Simulation summary

Task: estimate the PBEsol result for monoclinic CoMnSi (#8) (remark: not the ground state; doubtful).
Answer: average Co-site bond length (8 nearest neighbors) 2.408 angstrom